crystal, symmetry, case, theory, result, measured
half-Heusler ScPdSb, F-43m, -, r²SCAN+rVV10, shear modulus of elasticity 52 GPa; Young's modulus 135 GPa, -
A-type yttrium sesquioxide, -, -, diffusion Monte Carlo on cohesion (with LDA's fixed nodes), cohesive energy E_coh from diffusion quantum Monte Carlo 7.21 eV/atom, Y2O3 (Ia-3): cohesive energy = 6.92 eV per atom
PdNiSi, No. 189, -, r2SCAN, cell volume per atom 12.4 Å3/atom, -
Pt9Mn2Ta, No. 123, (111) facet, r2SCAN, E_vac − EF 4.79 eV, -
SnTl2F6, No. 164, -, the RPA on formation and cohesion (on r²SCAN's orbitals), RPA cohesive energy 3.73 eV/atom, -
diaspore (aluminium oxide hydroxide), -, -, HSE06, calculated lowest direct bandgap 7.74 eV, -
Sc2FeRh5B2, P4/mbm, -, r2SCAN, bulk modulus B 213 GPa, -
aluminium tetraoxycarbide, No. 36, -, "diffusion Monte Carlo on cohesion (with LDA's fixed nodes, against r²SCAN)", cohesive energy correction ΔE_coh from diffusion quantum Monte Carlo -0.02 eV/atom, -
Sc3Co8Sn, P3m1, no spin, r2SCAN, cell volume per atom 13.0 Å3/atom, -
Re2Sc2B2C, No. 12, (31-2) facet, r2SCAN, E_vac − EF 4.16 eV, -
Mg3WN4, Pmn21, -, r2SCAN, magnetization M 0.00 μ_B/atom, -
Mn10Ge3Si3, No. 189, -, r2SCAN, magnetization M 1.82 μ_B/atom, -